| compound | space group | method | result |
|---|---|---|---|
| La2InGa2 | P4/mbm | r²SCAN | lanthanum 5d density of states at the Fermi energy per eV per lanthanum atom 0.82; lanthanum 4f density of states at the Fermi energy per eV per lanthanum atom 0.084; indium 5s density of states at the Fermi energy per eV per indium atom 0.043; indium 5p density of states at the Fermi energy per eV per indium atom 0.20; gallium 4s density of states at the Fermi energy per eV per gallium atom 0.042; gallium 4p density of states at the Fermi energy per eV per gallium atom 0.59 |
| Cs1 F5 Hg1 Pd1 | Imma | r2SCAN shifted to the HSE06 gap | n(0) 1.68; ε∞ 2.81; real part of the complex refractive index at 589 nm 1.71; birefringence Δn at long wavelengths 0.056; refractive-index anisotropy at 589 nm 0.064; optical absorption edge at 1 μm⁻¹ (direct transitions only) 3.75 eV |